Simulation summary

Calculations on non-polar orthorhombic (Pbcn) HfO2 with uncompensated vacancies on 1.56% of the O sites (fully relaxed Hf32O63 supercell) with r²SCAN+rVV10 yield an effective coordination number around Hf of 5.8, a d_mean(Hf), bond length of 2.080 Å, an effective coordination number around O of 2.9 and a d_mean(O), bond length of 2.080 Å.
Calculations on the gas-phase electron-impact dissociative ionization NH2Cl + e⁻ → H⁺ + NHCl + 2e⁻ with r²SCAN-D4//ωB97X-D3(BJ) (remark: not checked against measurements) yield a thermochemical threshold E_th(0 K) of 17.24 eV.
Calculations on In_6 on 2D hexagonal BN (monolayer) (lowest-energy isomer identified, without surface reaction) with rev-vdW-DF2 (remark: the same calculation in r2SCAN+rVV10 missed its lab check) yield an energy gain per atom on clustering of isolated adatoms (positive if clustering is favourable) of 1.32 eV, a detachment energy of one atom to an isolated adatom of 2.09 eV, a cohesive energy per atom of the adsorbed cluster, including its bonding to the surface, vs. free atoms (positive = bound) of 1.62 eV, a fragmentation energy into adsorbed clusters of 4 and 2 atoms of 2.36 eV and a fragmentation energy into adsorbed clusters of 3 and 3 atoms of 2.90 eV.
Calculations on the Mg_Si-H_i complex in low quartz (SiO2) (spin magnetic moments of 0 and 1 μB in charge states +1 and 0, respectively, metastable in charge state 0) with r2SCAN meta-GGA (remark: it has rearranged away from the named sites; such energies were too low in their lab check) yield a vertical optical emission energy, conduction band to defect, charge +1 before capture of 1.42 eV and a vertical optical ionization energy, hole to the valence band, initial charge state +1 of 5.19 eV.
Calculations on the XeF2/anatase TiO2(101) adsorption system with a bare substrate (not dissociated, surface concentration 0.86E14 cm-2) with ωB97M-V//r²SCAN+rVV10 (remark: not checked against measurements; at best metastable, as a reacted form is lower in r2SCAN+rVV10) yield an energy of adsorption, negative when adsorption is favorable of -0.90 eV.
With HSE06+rVV10 on r²SCAN+rVV10 geometries, we obtain for isolated Cs atom on a suspended pristine 1H-WSe2 monolayer (remark: not checked against measurements) a through-sheet diffusion barrier from where the atom lands of 11.06 eV.
Calculations on the reaction H2(g) + Cl* → H* + HCl(g) (exchange with a surface group; the two bonds swap partners) at a surface Si atom on Cl-covered Si(111) (in-plane supercell area 1.15 nm²) with r²SCAN+rVV10 yield a d(H-Si) of the new bond, product of 1.49 Å.
With r²SCAN+rVV10, we obtain for the reaction F* + aniline → NHPh* + HF on amorphous HfO2 with 6.7 × 10¹⁴ F atoms/cm² (in-plane cell area 1.19 nm²) (remark: this method missed its lab check on barriers; includes a rearrangement of the surface; one patch of a glass that a learned potential made; the slab has a lower form) a transition-state energy relative to the adsorbed state of 2.04 eV.
With ωB97M-V//ωB97X-D3(BJ), we obtain for the gas-phase dissociative ionization e⁻ + CuCp(NMe3) → CuCp⁺ + NMe3 + 2 e⁻ (remark: not checked against measurements) a thermochemical threshold E_th(0 K) of 9.03 eV.
Calculations on H_i in a-In-Ga-Zn-O (In:Ga:Zn = 1:3:2) (charge: -1, geometry: hydroxyl, O–Zn: 1.93 Å, O–In: 2.13 Å, H to next O: 1.78 Å) with r2SCAN meta-GGA (remark: a learned potential made the glass; this method's wavenumbers just missed their lab check) yield a harmonic wavenumber of the O–H stretching mode of 3440 cm^-1, a r(O–H) of 0.979 Å and a H Bader charge of 0.61 e.
With B2GP-PLYP-D3(BJ)//ωB97X-D3(BJ), we obtain for the gas-phase dissociative electron attachment e⁻ + Ru(chd)(CO)3 → Ru(chd)(CO)2⁻ + CO (chd: 1,3-cyclohexadiene) (remark: not checked against measurements) a thermochemical threshold E_th(0 K) of 0.61 eV.
Calculations on an In atom (neighbours O at 2.11, 2.15, 2.17, 2.23 and 2.25 Å; H at 1.93 Å; nearest metal In at 3.09 Å; 1.93 Å from the defect) at an O vacancy holding one H (charge +1; as H on metal; the missing O was bonded to 2 In and 2 Ga; nearest metals Ga at 2.1 Å, In at 2.2 Å, In at 2.2 Å, Ga at 2.4 Å and In at 3.5 Å) in amorphous In-Ga-Zn oxide (In:Ga:Zn = 3:2:1) with LAK on r²SCAN geometries (remark: such values missed their lab check, which had only other elements; a learned potential made the glass) yield a ¹¹⁵In NMR quadrupolar coupling parameter C_Q of 79 MHz and a quadrupole asymmetry parameter η of 0.85.